DFT results

Ta2NbSi6 (C222), +2.4% biaxial strain in the (001) plane; GGA-PBE; volume 15.3 Å³ per atom